compound  system  functional  remark  result
polar orthorhombic (Pca21) HfO2 with Sc on 12.5% of the cation sites and compensating vacancies on 3.12% of the O sites  (111) epitaxial film, biaxial strain of +2%, alloy modelled by one Hf28Sc4O62 SQS, spatially uniform switching where the spacer layers turn polar and the polar layers turn into spacers  DFT-LDA  not checked against measurements  switching barrier 47.1 meV per formula unit; energy of the reversed state relative to the start, with the dopants left in place 31.2 meV per formula unit; spontaneous polarization (half the charge switched along c) 44.9 μC/cm²
polar orthorhombic (Pca21) Hf0.5Zr0.5O2 with Lu on 6.25% of the cation sites and compensating vacancies on 1.56% of the O sites  (111) epitaxial film, biaxial strain of +2%, alloy modelled by one Hf15Zr15Lu2O63 SQS, spatially uniform switching where the spacer layers turn polar and the polar layers turn into spacers  r2SCAN+rVV10  not checked against measurements  switching barrier 30.2 meV per formula unit; energy of the reversed state relative to the start, with the dopants left in place 6.5 meV per formula unit; spontaneous polarization (half the charge switched along c) 43.6 μC/cm²; spontaneous polarization (normal to the film) 24.8 μC/cm²
ZrO2 in space group Pca2₁ (No. 29)  biaxial strain +3% in the (011) film plane, domain-wall-free polarization switching through the t-phase  r2SCAN meta-GGA  not checked against measurements; the tetragonal structure is distorted  switching barrier 32.6 meV per formula unit; spontaneous polarization (half the charge switched along c) 40.0 μC/cm²
wurtzite ZnO containing 25 at.% beryllium relative to total cations  (0001) thin film, -2% epitaxial strain, one Zn36Be12O48 SQS supercell, lowest unconstrained path found for ferroelectric switching of 48 f.u.  r2SCAN meta-GGA  not checked against measurements  switching barrier 49.3 meV per formula unit